Calculated properties

At the r²SCAN level, Y₃GeSe₂ (P3̄m1, No. 164) shows a plasma energy of 3.86 eV, a r.m.s. Fermi speed of 6.96 ×10⁵ m/s, a figure of merit ρ_0λ of 23.4 ×10⁻¹⁶ Ω m², a lowest plasma frequency ω_p of 3.59 eV, a highest plasma frequency ω_p in any direction of 3.99 eV and a resistivity scaling figure of merit ρλ for the best axis of 22.1 ×10⁻¹⁶ Ω m².